According to r²SCAN, PrFe2Ge2 (I4/mmm) has a reflectance at 450 nm of 39 %, a reflectance at 550 nm of 44 %, a reflectance at 633 nm of 47 % and a reflectance at 650 nm of 48 %.